With SevenNet-l3i5 (machine-learned potential), we obtain for a (010)-oriented Ca2PF surface (Pmmn) (4.2 Å thick film) an E_surf of 0.60 J/m^2.
Calculations on the P(S) defect (next to 2 Mo and 1 Zr) in Zr2WMoS8 (Pmm2) (1 out of 16) with rVV10 yield a DOS near E_F (about ±0.4 eV) of 0.562 states/eV per atom.
Calculations on the Ta(Hf) defect in HfZr3WC5 (R3m) (1 out of 4) with optPBE-vdW (remark: doubtful: it includes the strain energy of another functional's geometry) yield a substitution energy E_sub of 0.68 eV.
Calculations on Rh substituting for Pt (site 3 of 3) in a sheet of VPt3S2Se6 (11.1% Rh) with r2SCAN yield a conduction band minimum below the vacuum level of 5.46 eV.
With HSE06, we obtain for the P(N) defect (site 4 of 4) in In2Ga3AlN6 (R3) (1 out of 12) (remark: doubtful: it includes the strain energy of another functional's geometry) a substitution energy E_sub of 1.34 eV.
Calculations on the Ge(In) defect (site 1 of 4) in In2AlAs3 (P1) (1 out of 12) with HSE06 yield a calculated largest gap near E_F of 0.751 eV and a calculated energy separation between the highest filled and lowest empty states of 0.000 eV.
With LDA, we obtain for a neutral In-on-Ga antisite (site 2 of 3) in InGa5P6 (P2) (24-atom cell, from the pure elements) (remark: doubtful: it includes the strain energy of another functional's geometry) an energy of formation of 0.42 eV.
Calculations on a (10-10)-oriented Mn3Rh2Pt surface (P-3m1) (3.7 Å thick film) with vdW-DF2 yield a magnetization M of 2.17 μ_B/atom.
With r2SCAN, we obtain for a sheet of Sb2CrS6 (C2/m) (1 layer) a magnetization M of 0.25 μ_B/atom.
With HSE06, we obtain for the V(Ba)^{0} defect in Ba2La2Co4O11 (Pmmm) (38-atom supercell, elemental reference states) (remark: doubtful: it includes the strain energy of another functional's geometry) an energy of formation of 7.34 eV.
With PBEsol, we obtain for the Mn(Mo) defect in Ti4MoCu3 (P4/mmm) (1 out of 4) (remark: doubtful) a largest atomic spin magnetic moment of 0.540 μ_B.
Calculations on the Fe(Pt)^{0} defect in Fe3Co2PtNi6 (Pmm2) (calculated in a cell of 48 atoms) with r²SCAN+rVV10 yield a DOS near E_F (about ±0.4 eV) of 0.551 states/eV per atom, a spin polarization ratio near the Fermi energy of -50.57 %, a net spin magnetic moment per cell of 71.63 μ_B and a largest atomic spin magnetic moment of 3.196 μ_B.
With PBEsol, we obtain for the Y(Ca)^{0} defect in CaY2Al9 (R-3m) (48-atom supercell, elemental reference states) an energy of formation of -0.38 eV.
Calculations on the (100) surface of TiNi3Al4 (I4/mmm) (7.7 Å film) with MEAM (force field) yield an E_surf of 1.55 J/m^2.
Calculations on a (110)-oriented Co3CuAl2 surface (P4mm) (3.9 Å thick film) with r2SCAN (remark: doubtful) yield a spin polarization ratio near the Fermi energy of -14.75 %.
With mBEEF, we obtain for a (001)-oriented LaZrAs surface (P4/nmm) (8.2 Å thick film) (remark: doubtful: it includes the strain energy of another functional's geometry) an E_surf of 0.55 J/m^2.
Calculations on the La(Nb)^{0} defect in La2NbO5 (I4/m) (32-atom supercell, elemental reference states) with N12 (remark: doubtful: it includes the strain energy of another functional's geometry) yield an energy of formation of 0.38 eV.
Calculations on a (110)-oriented Pd7SnP2 surface (Fmmm) (4.0 Å thick film) with BEEF-vdW yield an electron work function of 4.86 eV.
With SCAN+rVV10, we obtain for a (10-10)-oriented Y3PTe2 surface (P-3m1) (3.6 Å thick film) (remark: doubtful) a DOS near E_F (about ±0.2 eV) of 0.648 states/eV per atom.
With DD-r²SCANH, we obtain for S substituting for F (site 2 of 5) in K2HTiF7 (P21/m) (1 in 28) a calculated largest gap near E_F of 5.857 eV, a calculated energy separation between the highest filled and lowest empty states of 5.857 eV and a net spin magnetic moment per cell of 1 μ_B.
Calculations on the Pb(Si) defect in Nb5Cu4Si4 (I4/m) (1 out of 12) with PBEsol yield a DOS near E_F (about ±0.4 eV) of 0.351 states/eV per atom.
With HSE06, we obtain for a (11-20)-oriented ordered HfAs0.5P0.5 surface (R3m) (7.3 Å thick film) an electron work function of 3.98 eV.
With HSE06, we obtain for the P(S) defect (site 2 of 2) in Cd2Zn2S3Se (Amm2) (1 out of 12) (remark: doubtful: it includes the strain energy of another functional's geometry) a substitution energy E_sub of 2.80 eV.
With HSE06, we obtain for a (001)-oriented KLiCu2Cl4 surface (I222) (12.0 Å thick film) a mean nearest-neighbour (NN) spacing of 2.324 angstrom, a slab thickness between the outermost nuclei of 11.00 angstrom and a min. internuclear distance of 2.134 angstrom.